r²SCAN+rVV10 run on Ru(0001), with a quarter layer of O in hcp hollows (2×2), surface Ru atom (bonded to 9 Ru, and to Si of the adsorbate; 1.2 Å below the adsorbate-free surface's top heavy atom) beside intact adsorbed SiH2, coverage 0.99 per nm² (remark: a bond of the surface opens) finished: lower end of the Ru–Ru bond-length range = 2.55 Å, longest Ru–Ru bond = 2.80 Å, bond length between surface Ru and adsorbate Si = 2.40 Å